First-principles data

DFT-r2SCAN gives an O atom (bonded to 1 In, 2 Ga and 1 Zn; 3.50 Å from the defect) at interstitial H (charge -1; as a hydroxyl; nearest metals Ga at 2.3 Å, Zn at 2.5 Å, Zn at 2.6 Å, In at 3.0 Å and Zn at 3.1 Å) in a-InGaZnO4 (cooling rate 3 K/ps) (remark: such values missed their lab check; a learned potential made the glass; it may ionize in a larger cell; metals trap two of the electrons, and in HSE06 such forms are almost never as stable as charge +1; the sign means little, as η is near 1) a ¹⁷O quadrupole coupling C_Q (eQV_zz/h) of -3.78 MHz and a quadrupolar asymmetry of 0.90.